Simulation summary

1. TiN(111)/orthorhombic Hf0.5Zr0.5O2/TiN(111) stack with 5.6 additional O atoms per nm², N atom (bonded to 1 Si at 1.86 Å and 5 Ti at 2.10 to 2.45 Å; bonded to the added Si; 0.9 Å into the electrode from the electrode's outer plane that the polarization points towards) at Si on Ti's site (in the electrode's outer plane that the polarization points towards) in a stack: r²SCAN ΔSCF (remark: atoms' shifts narrowly missed their lab check; one small model of the interface; the oxide has a head-to-head domain wall) core-level N 1s binding-energy shift (relative to the same atom without the defect) -0.13 eV
2. pseudomorphic Al0.25Ga0.75N on GaN(0001), N atom (bonded to 1 Al at 1.91 Å and 3 Ga at 1.94 to 1.96 Å; 3.2 Å from the defect's centre; 4.1 Å into the Al0.25Ga0.75N from the interface at the N face (000-1) of GaN) at an N vacancy (charge +1; 4.1 Å into the Al0.25Ga0.75N from the interface at the N face (000-1) of GaN) in a stack: HSE06 ΔSCF (remark: atoms' shifts narrowly missed their lab check; one small model of the interface; the alloy is an ordered stand-in; includes this model's interface dipole) core-level N 1s binding-energy shift (relative to the mean line inside the GaN without the defect) 0.33 eV
3. (111) face of silicon in which each topmost atom carries one CH3, N atom (in N2O; bonded to N, and to C of the surface) of reacted N2O (turned into CH3N2O (with CH3 from the slab, on Si)), adsorbed at an areal density of 0.87/nm²: PBEsol ΔSCF on r²SCAN+rVV10 geometries (remark: not checked against measurements; other products may be lower; less sure, as electrons probably drifted into a level that the hole pulls down) core-level N 1s binding-energy shift (relative to N bonded to N in gaseous N2O) -5.00 eV
4. p(2×2) asymmetric-dimer reconstruction of clean Ge(100), N atom (bonded to H and 2 C, and to Ge of the surface) of intact adsorbed HNMe2, adsorbed at an areal density of 0.78/nm²: r²SCAN ΔSCF on r²SCAN+rVV10 geometries (remark: not checked against measurements) core-level N 1s binding-energy shift (relative to N bonded to H and 2 C in gaseous HNMe2) 0.82 eV, initial-state part of the N 1s shift (relative to N bonded to H and 2 C in gaseous HNMe2) 3.53 eV, final-state (screening) part of the N 1s shift (relative to N bonded to H and 2 C in gaseous HNMe2) -2.71 eV
5. hydroxylated (-111) face of monoclinic-phase ZrO2 bearing 4.5 bridging OH groups per square nanometer, N atom (in C4H11N2Zr; bonded to 2 C and Zr) of the adsorbed product of the step O-Zr(NMe2)3* → O-Zr(NMe2)(NMeCH2)* + HNMe2 (earlier: Zr(NMe2)4 binds at O-H and loses NMe2 as HNMe2), adsorbed at an areal density of 0.75/nm²: HSE06 ΔSCF on r²SCAN+rVV10 geometries (remark: not checked against measurements; the product may have lower forms) core-level N 1s binding-energy shift (relative to N bonded to 2 C and Zr in gaseous Zr(NMe2)4) -0.93 eV
6. Si3N4 on polar Al0.25Ga0.75N surfaces, N atom (bonded to 2 Si at 1.73 to 1.74 Å and 1 Ga at 1.88 Å; 0.0 Å from the defect's centre; 1.1 Å into the amorphous Si3N4 from the interface at the metal face (0001) of Al0.25Ga0.75N) at an N dangling bond (backed by two Si and one Ga) (charge -1; 1.1 Å into the amorphous Si3N4 from the interface at the metal face (0001) of Al0.25Ga0.75N) in a stack: HSE06 ΔSCF (remark: atoms' shifts narrowly missed their lab check; one small model of the interface; includes this model's interface dipole) core-level N 1s binding-energy shift (relative to the mean line inside the Al0.25Ga0.75N without the defect) -1.54 eV
7. SiO2 on the Si3N4 substrate, N atom (bonded to 3 Si at 1.66 to 1.80 Å; 2.6 Å from the defect's centre; 4.0 Å into the amorphous Si3N4 from the interface) at interstitial O (charge -2; 3.2 Å into the amorphous Si3N4 from the interface) in a stack: r²SCAN ΔSCF on HSE06 geometries (remark: atoms' shifts narrowly missed their lab check; one small model of the interface; not converged with the cell's size) core-level N 1s binding-energy shift (relative to the mean line inside the amorphous Si3N4 without the defect) -1.33 eV
8. gaseous pyrrole, N atom (bonded to H and 2 C), molecule in vacuo: CCSD(T) with a fixed core hole on r²SCAN+rVV10 geometries core-level N 1s binding-energy shift (relative to N bonded to 3 H in gaseous NH3) 0.63 eV
9. β-silicon nitride, B-Ti pair (BSi–TiSi), charge -1, atom: N with 1 B at 1.56 Å, 1 Si at 1.70 Å and 1 Ti at 1.85 Å, 1.6 Å from the defect: r²SCAN ΔSCF (remark: such values missed their lab check) core-level N 1s binding-energy shift (relative to the same site in the perfect crystal) -1.50 eV, core-level N 1s binding-energy shift (relative to the mean over N's sites in the perfect crystal) -1.80 eV, initial-state part of the N 1s shift (relative to the same site in the perfect crystal) -1.00 eV, final-state (screening) part of the N 1s shift (relative to the same site in the perfect crystal) -0.50 eV
10. hafnon (hafnium orthosilicate), N-Si pair (NO–SiHf), charge -1, atom: N with 2 Si at 1.67 to 1.71 Å and 1 Hf at 2.23 Å, part of the defect: r²SCAN ΔSCF (remark: such values missed their lab check) core-level N 1s binding-energy shift (relative to N on O's site at charge -1) 0.91 eV, initial-state part of the N 1s shift (relative to N on O's site at charge -1) 0.75 eV, final-state (screening) part of the N 1s shift (relative to N on O's site at charge -1) 0.16 eV
11. (101)-oriented α-cristobalite SiO2 with a single-silanol surface concentration of 4.9 × 10¹⁴ cm⁻², N atom (in a molecule with no bond to the surface; bonded to 2 C and Zr; accepting an H bond from O; one of 3 alike) of intact adsorbed ZrCp(NMe2)3, adsorbed at an areal density of 0.61/nm²: r²SCAN ΔSCF on r²SCAN+rVV10 geometries (remark: not checked against measurements; at best metastable, as a reacted form is lower) core-level N 1s binding-energy shift (relative to N bonded to 2 C and Zr in gaseous ZrCp(NMe2)3, a mean over 3 such atoms) 0.79 eV, initial-state part of the N 1s shift (relative to N bonded to 2 C and Zr in gaseous ZrCp(NMe2)3, a mean over 3 such atoms) 1.23 eV, final-state (screening) part of the N 1s shift (relative to N bonded to 2 C and Zr in gaseous ZrCp(NMe2)3, a mean over 3 such atoms) -0.44 eV
12. clean (110) surface of RuAl, N atom (bonded to 2 C and Zr, and to Ru of the surface; one of 2 alike) of intact adsorbed ZrCp(NMe2)3, adsorbed at an areal density of 1.00/nm²: r²SCAN ΔSCF on r²SCAN+rVV10 geometries (remark: not checked against measurements) core-level N 1s binding-energy shift (relative to N bonded to 2 C and Zr in gaseous ZrCp(NMe2)3, a mean over 3 such atoms, after adding the adsorbate-free surface's work function) 0.61 eV, initial-state part of the N 1s shift (relative to N bonded to 2 C and Zr in gaseous ZrCp(NMe2)3, a mean over 3 such atoms, after adding the adsorbate-free surface's work function) 2.74 eV, final-state (screening) part of the N 1s shift (relative to N bonded to 2 C and Zr in gaseous ZrCp(NMe2)3, a mean over 3 such atoms, after adding the adsorbate-free surface's work function) -2.13 eV